Crystal; Symmetry; Method; Electronic density of states near the Fermi level (within about 0.2 eV) [states/eV per atom]
Hf₂ZrWSi₄; Pmm2; RPBE; 0.493
ZrSeTe; P63mc; LDA; 0.278